HSEsol run on SrMgLa2 [Pmm2, No. 25], in the CaMgLa2 lattice (remark: doubtful: it relaxed to a cell whose proportions differ from the given one's by over 8%) finished: density of states within about 0.2 eV of the Fermi energy = 0.869 states/eV per atom, mean magnitude of the group velocity on the Fermi surface = 3.040 10⁵ m/s
AM05 run on Hf4Sn2Bi3Sb3 [Fmm2] finished: formation energy per atom = -0.25 eV per atom
SevenNet-0 (machine-learned potential) run on Pb5HgSe4Te2 [P-6m2, No. 187] finished: lowest optical phonon frequency at Γ (imaginary shown as negative) = 11.81 1/cm
BEEF-vdW run on Sr2SbCl [R-3m, No. 166] finished: lowest optical phonon frequency at Γ (imaginary shown as negative) = 55.84 1/cm
DFT (PBEsol) run on Fr2NaGaF6 [Fm-3m, No. 225] finished: static dielectric constant = 8.5
r2SCAN-L run on Mo2SnS2Se4 [P3m1, No. 156] (remark: doubtful: it includes the strain energy of another functional's geometry) finished: formation energy per atom = -0.51 eV per atom
SevenNet-0 (machine-learned potential) run on LaNiAs [P63/mmc, No. 194] (remark: without LO-TO splitting) finished: highest-frequency Γ mode without LO–TO splitting = 217 1/cm
HSE06 hybrid DFT run on Al3GaS4Te2 [Cm] finished: mean atomic volume = 25.8 Å3/atom
r2SCAN meta-GGA run on MgZn2SSe2 [Immm, No. 71] finished: formation energy per atom = -0.88 eV per atom
HSE12 run on RbVCl6 [F-43m], on the lattice of KVCl6 finished: theoretical minimum vertical band gap = 2.404 eV
HSE06 hybrid DFT run on K2MgH4 [I4/mmm, No. 139] finished: formation energy per atom = -0.29 eV per atom
DFT (PBEsol) run on Ag3TaS2Te2 [C2, No. 5] (remark: without LO-TO splitting) finished: highest-frequency Γ mode without LO–TO splitting = 394 1/cm
HSE06 hybrid DFT run on Ag2TeI4 [I4/m, No. 87] finished: theoretical bandgap = 2.37 eV
DFT (PBEsol) run on BaAlGaPo4 [I222, No. 23] finished: mean atomic volume = 36.2 Å3/atom
r2SCAN meta-GGA run on B2NP [Pmn21, No. 31], pressure: 9 GPa finished: mean atomic volume = 8.3 Å3/atom
r2SCAN+D3(BJ) run on Pt3STe5 [R3, No. 146] finished: mean atomic volume = 23.9 Å3/atom
DFT-LDA run on IrCu2Al [I4/mmm, No. 139], in the NiCu2Al lattice finished: density of states within about 0.2 eV of the Fermi energy = 0.450 states/eV per atom, mean magnitude of the group velocity on the Fermi surface = 5.652 10⁵ m/s
DFT (PBEsol) run on FrInSe2 [R-3m, No. 166] (remark: doubtful) finished: mean high-frequency relative permittivity = 7.738, orientationally averaged refractive index in the long-wavelength limit = 2.782
r2SCAN+rVV10 run on Ta3NbW2 [P4/mmm] finished: formation energy per atom = -0.06 eV per atom
DFT-LDA run on Y3SbBi2 [P-3m1, No. 164] finished: mean atomic volume = 28.7 Å3/atom
r2SCAN meta-GGA run on Na6Al2As3P [Cm, No. 8] finished: mean atomic volume = 23.6 Å3/atom
HSE06 hybrid DFT run on chalcopyrite AgGaTe2, shear strain of +3.6% between the [100] and [001] directions (remark: without LO-TO splitting) finished: highest-frequency Γ mode without LO–TO splitting = 205 1/cm
DFT (PBEsol) run on Zr7NbPd2 [Amm2, No. 38] finished: density of states within about 0.4 eV of the Fermi energy = 1.145 states/eV per atom, max. Γ phonon freq. (computed cell) = 216.7 1/cm
PET-OMat-S (machine-learned potential) run on SrSnAs [Cmcm, No. 63] finished: formation energy per atom = -0.60 eV per atom